formula  system  method  result
HBr/α-quartz SiO2(0001) (bare, Si–O–Si-terminated)  0.70 intact molecules per nm²  r2SCAN+rVV10  min. nonbonded d(H···O), H in adsorbate, O in surface 2.35 Å; largest Δd(Br-H) on adsorption 0.004 Å
MnCp2 adsorbed on hydroxylated α-Al2O3(0001), with 15.3 bridging OH per nm²  0.73 intact molecules per nm²  r2SCAN+rVV10  min. nonbonded d(H···O), H in adsorbate, O in surface 2.32 Å; largest Δd(Mn-C) on adsorption 0.095 Å